Within WC, the tetragonal scandium indium nitride ScInN$_2$ (110) surface (space group P4/mmm) (slab thickness = 9.1 Å) is found to have a surface energy γ of 1.09 J/m2.

tetragonal Cd$_2$STe (space group P$\bar{4}$m2) was studied in GGA-PBE, where its Hill shear modulus equals 14.49 GPa, its VRH Young's modulus equals 39.08 GPa, its ΔH$_{mix}$ relative to CdTe (F$\bar{4}$3m) and CdS (F$\bar{4}$3m) equals 37.70 meV/atom, its isotropic Poisson ratio (VRH) equals 0.348, its polycrystalline longitudinal elastic wave velocity v$_l$ equals 3.472 km/s and its transverse acoustic velocity v$_T$ in polycrystalline form equals 1.675 km/s.

Within PW91, neutral $\mathrm{Ga_{P}}$ in zinc-blende gallium phosphide (32 atoms/cell) (remark: doubtful: the moment doesn't fit the electron count, so bands are partly filled on this k-mesh) is found to have a total spin magnetic moment of the cell of 0.889 μB and a maximum atom-resolved spin moment of 0.105 μB.

Neutral $\mathrm{Va_{Si}}$ (site 3 of 5) in monoclinic CSi$_5$ (space group C2/m) (24 atoms/cell) was studied in GGA-PBE, where its DOS near E$_F$ (about ±0.4 eV) equals 0.225 states/eV per atom.

the thortveitite-type magnesium pyroarsenate (110) surface (slab thickness = 5.2 Å) was studied in HSE, where its electron affinity equals 4.04 eV.

Experimentally, SnO (P4/nmm) has an electron affinity of 3.8 eV (printed film about 4 nm thick, UPS). Within GGA-PBEsol, a sheet of α-tin monoxide (space group P4/nmm) (2L) is found to have an electron affinity of 3.60 eV.

the cubic copper (001) surface (space group Fm$\bar{3}$m) (slab thickness = 10.9 Å) was studied in GGA-PBE, where its average nearest-neighbor distance ⟨d$_{NN}$⟩ equals 2.554 Å, its slab thickness between the outermost nuclei equals 9.045 Å and its minimum distance between any two atoms equals 2.542 Å.

the monoclinic Au-Ag compound Au$_5$Ag (100) surface (space group C2/m) (slab thickness = 7.2 Å) was studied in GGA-PBE, where its work function equals 5.10 eV.

Within LDA, neutral $\mathrm{Mg_{i}}$ in tetragonal Mg$_2$N$_4$SiSn (space group I$\bar{4}$) (32-atom supercell, referenced to the pure elements) is found to have an E$_f$ of 4.18 eV.

Within SCAN, the orthorhombic lithium gallate (100) surface (space group Pna2$_1$) (slab thickness = 8.1 Å) (remark: doubtful: it includes the strain energy of another functional's geometry) is found to have a surface energy γ of 1.51 J/m2.

the rock-salt lead selenide (001) surface (space group Fm$\bar{3}$m) (slab thickness = 9.3 Å) was studied in revPBE, where its E$_{vac}$ − E$_{VBM}$ equals 4.34 eV.

Within WC, SnS2 (space group I-42d) (remark: doubtful: it relaxed to a cell whose proportions differ from the given one's by over 8%) is found to have a cell volume per atom of 27.3 A^3/atom.

Pd substituting for Ni in PtNiSi2 (space group Pmn21) (under -3.6% of biaxial strain in the (010) plane (on the ordered crystal's own axes), 25% Pd) was studied in GGA-PBE, where its DOS near E$_F$ (about ±0.4 eV) equals 0.277 states/eV per atom.

Within LAK, a (100) film of Ge$_3$Mg$_2$O$_8$ (~10 Å thick, indexed on the ordered crystal's axes) is found to have an electron affinity of 1.91 eV.

Within revPBE, tetragonal zirconium titanium cobalt silicide ZrTiCoSi$_2$ (space group I$\bar{4}$m2) is found to have a DOS near E$_F$ (about ±0.4 eV) of 0.817 states/eV per atom, a spin polarization around the Fermi energy of 24.62 % and a maximum atom-resolved spin moment of 0.700 μB.

Experimentally, Fe (δ, Im-3m) has a mean surface energy of 1.91 J/m² (at melting point, in argon, zero creep). the hcp iron (0001) surface (slab thickness = 7.7 Å) was studied in LDA (VWN) (remark: doubtful: it includes the strain energy of another functional's geometry), where its surface energy γ equals 3.57 J/m2.

Within r²SCAN, $\mathrm{Sb_{Si}}$ (site 1 of 4) in monoclinic titanium tantalum silicide TiTaSi$_4$ (space group C2) (1 out of 20) is found to have a DOS near E$_F$ (about ±0.4 eV) of 0.422 states/eV per atom.

tetragonal Cs-Rb-Ga compound CsRb$_2$Ga$_9$ (space group I$\bar{4}$m2) was studied in GGA-PBE, where its ΔH$_{mix}$ relative to RbGa$_3$ (I$\bar{4}$m2) and CsGa$_3$ (I$\bar{4}$m2) equals 2.520 meV/atom.

Within r²SCAN, $\mathrm{Bi_{Te}}$ (site 1 of 3) in orthorhombic Cd$_5$Hg$_2$SeTe$_6$ (space group Imm2) (1 out of 12) is found to have a substitution energy of 1.88 eV.

Within PBE0@PBE, the rhombohedral gallium aluminum oxide GaAl$_3$O$_6$ (11$\bar{2}$0) surface (space group R$\bar{3}$) (slab thickness = 7.3 Å) is found to have an electron affinity of 3.47 eV.

In experiments on S (S8 molecular solid, Fddd), the density is 2.07 g/cm³ (298 K). S (space group Cmmm) was studied in GGA-PBE, where its a equals 3.623 Å, its unit-cell parameter b equals 3.686 Å, its unit cell dimension c equals 2.568 Å, its crystal density equals 3.104 g cm⁻³, its average nearest-neighbor distance ⟨d$_{NN}$⟩ equals 2.568 Å and its minimum distance between any two atoms equals 2.568 Å.

Within LDA, the orthorhombic Mo-Ag compound Mo$_4$Ag (010) surface (space group Fmmm) (slab thickness = 8.8 Å) (remark: doubtful: it includes the strain energy of another functional's geometry) is found to have a surface energy γ of 2.69 J/m2.

$\mathrm{Mo_{V}}$ in hexagonal SbSe$_4$V (space group P$\bar{6}$m2) (1 out of 4) was studied in PBE+D3(BJ), where its substitution energy equals 0.36 eV.

The (11-20) surface of NbAl (space group P-6m2) (8.8 Å film) was studied in GGA-PBEsol, where its calculated energy gap equals 0.00 eV.